formula	space group	case	method	remark	result
Si(110):H with one Si–H bond per top-layer atom	-	reaction PH2(tBu) → PH(tBu)* + H* (opening one of the surface's Si-Si bonds; PH2(tBu) = (tert-butyl)phosphine), 1.25 nm² cell	HSE06-D3(BJ)//r²SCAN+rVV10	not checked against measurements	reaction energy (from the separated reactants to the adsorbed products) 0.05 eV
Zr₂Si	I4/mcm	point defect Siᵢ	RPBE	the same calculation in r2SCAN missed its lab check on diffusion in compounds; a lower path may exist	migration barrier (in the basal plane) 1.35 eV; activation energy of diffusion, formation plus migration (in the basal plane, stoichiometric crystal at 300 °C) 5.07 eV; migration barrier counted from the lowest metastable state on its path (in the basal plane) 1.28 eV
a-SiO₂ (4.1 OH/nm²)	-	MoF6 adsorbed on a full inhibitor layer of bis(dimethylamino)dimethylsilane (bound by SiMe2(NMe2)2 + H* → SiC4H12N* + C2H7N; 2.1 per nm²), less one molecule per cell,, 1.45 nm² cell	transition-state theory on HSE06-D3(BJ)//r²SCAN+rVV10	not checked against measurements; its electronic state is in doubt; one patch of a glass that a learned potential made; the reference layer relaxed to a lower form; the slab has a lower form; with estimated vibrations	log10 of the rate constant of molecular desorption in s⁻¹ (250 °C) 12.9
NiSi	Pnma	point defect Ga(Ni)	LAK + defect scattering theory	not checked against measurements	residual resistivity in the dilute limit (averaged over directions) 12.0 μΩ cm per at.%
Ir ad-cluster of 2 atoms on Cu(111)	-	lowest form found, unreacted with the surface	r²SCAN+rVV10	this method missed its lab check	binding energy per atom against isolated adatoms (positive if bound) 0.86 eV; energy to detach one atom as an isolated adatom 1.72 eV; energy per atom relative to the bulk metal 2.53 eV; binding energy per atom against free atoms (positive if bound) 5.05 eV
ordered Hf₀.₅Zr₀.₅O₂	P1̄	point defect C(O), an ordered alloy, on the 2i site with 1 Hf + 2 Zr + 1 O neighbours at a mean 2.20 Å	DD-RSH-CAM	a further charge may be stable	highest stable charge 6 e; lowest stable charge -2 e
the gas-phase ion-pair formation e⁻ + IrCp(CNMe) → IrCp⁺ + CNMe⁻ (as loosely held pieces) + e⁻	-	CNMe: methyl isocyanide	PBE0-D3(BJ)//ωB97X-D3(BJ)	not checked against measurements; a ground state's spin is unsure	thermochemical threshold energy at 0 K 9.86 eV
N on O's site in amorphous In-Ga-Zn oxide (In:Ga:Zn = 1:1:4)	-	-	HSE06	a learned potential made the glass; not checked against measurements, and a related check on crystals missed; the sites that gave a value needn't be typical	standard deviation over sites of the reaction energy of filling the O vacancy (from ½N2, charge 0 when empty and -1 when filled, Fermi level at the conduction band minimum) 0.59 eV; standard deviation over sites of the reaction energy of filling the O vacancy (from ½N2, charge +2 when empty and -1 when filled, Fermi level at the conduction band minimum) 0.51 eV